1. clean Cu(111), HfCl4 adsorbed on a full inhibitor layer of 2,2,6,6-tetramethyl-3,5-heptanedione (enol) (bound by Hthd → C11H19O2* + ½ H2; 1.3 per nm²), less one molecule per cell,, slab cell with a surface area of 1.48 nm²: transition-state theory on optB88-vdW//r²SCAN+rVV10 (remark: not checked against measurements; with estimated vibrations) Arrhenius Ea for molecular desorption at 250 °C 1.12 eV, 150 °C rate constant for desorption as the intact molecule, as log10(k/s⁻¹) 3.5, 250 °C rate constant for desorption as the intact molecule, as log10(k/s⁻¹) 6.1, 350 °C rate constant for desorption as the intact molecule, as log10(k/s⁻¹) 7.8
2. ZnO(0001) (wurtzite, hydroxylated, bridging OH 5.6/nm²), reaction OH* + BuSH → SBu* + H2O (BuSH = butanethiol), at a gas pressure of 10 Pa, in a 1.08 nm² simulation cell: transition-state theory on optB88-vdW//r²SCAN+rVV10 (remark: r2SCAN+rVV10 missed its lab check on sticking probabilities; an upper limit; no saddle was found; the polar slab has an unscreened field; with estimated vibrations) base-10 logarithm of the reactive sticking coefficient, 250 °C 0.0
3. aluminum (Al) (space group Fm-3m), migration of a substitutional Ti impurity atom into a neighboring V_Al, migration path of 2.83 Å, initial-to-final site vector (0, 0.5, 0.5) in crystal coordinates: LAK + a wind-force scattering model (remark: the same calculation in r2SCAN missed its lab check) wind effective valence times resistivity, K, with the current parallel to the atomic jump (negative sign for a wind force along the electron flow) -709 μΩ·cm
4. fluorine–tellurium neutral-atom pair in isolation, lowest electronic state found, relative to the separated-atom limit: scalar-relativistic CCSD(T) (remark: not checked against measurements) interaction energy at a separation of 0.2 Å 8553.3 eV, interaction energy at a separation of 0.25 Å 5266.3 eV, interaction energy at a separation of 0.3 Å 3472.1 eV, interaction energy at a separation of 0.35 Å 2420.9 eV, interaction energy at a separation of 0.4 Å 1739.9 eV, interaction energy at a separation of 0.45 Å 1262.8 eV
5. CH3CH* → CH3* + CH* on Si-terminated Mo5Si3(110): optB88-vdW//rev-vdW-DF2 (remark: not checked against measurements) reaction energy with each species adsorbed separately -0.09 eV
6. a-SiO2 slab with 4.1 surface OH per nm², reaction O-H* + Hf(NMe2)4 → O-Hf(NMe2)3* + HNMe2 (Hf(NMe2)4 = tetrakis(dimethylamido)hafnium) at a full inhibitor layer of acetic acid (bound by AcOH + OH* → C2H3O2* + H2O; 3.4 per nm²), less one molecule per cell,, at a gas pressure of 10 Pa, in a 1.45 nm² simulation cell: transition-state theory on r²SCAN+rVV10 (remark: not checked against measurements; from a constrained structure, not a true saddle; one patch of a glass that a learned potential made; the slab has a lower form; with estimated vibrations) log10 of the site-normalised net rate (s⁻¹) at 150 °C, parallel reactions not considered 3.9, log10 of the site-normalised net rate (s⁻¹) at 250 °C, parallel reactions not considered 2.5, log10 of the site-normalised net rate (s⁻¹) at 350 °C, parallel reactions not considered 1.3
7. wurtzite GaN with 16.7% Ca and 16.7% Ti on the cation sublattice, (0001) film, biaxial strain ε = 0%, one Ga32Ca8Ti8N48 quasirandom cell, no domain walls: r²SCAN+rVV10 (remark: not checked against measurements) e33 1.16 C/m², e31 -0.47 C/m², e15 -0.27 C/m², piezoelectric stress constant e31,f of a clamped thin film -1.00 C/m²
8. clean W(110), full inhibitor layer of pyridine (bound by pyridine → C5H4N* + ½ H2), 4.7 molecules per nm² in a 1.48 nm² surface cell: r²SCAN+rVV10 maximum gap diameter in the layer after loss of its most weakly bound molecule 2.1 Å, surface coverage θ from the molecules' van der Waals radii 0.95, largest opening diameter 1.1 Å, mean molecular height above the surface, measured to the topmost atom 5.1 Å